According to WC, Ta$_{2}$Nb$_{3}$W (space group Cmmm) (remark: doubtful: it includes the strain energy of another functional's geometry) has an enthalpy of mixing ΔH$_{mix}$ from the Cmmm end members Nb$_{5}$W and Ta$_{5}$W of -0.295 meV per atom.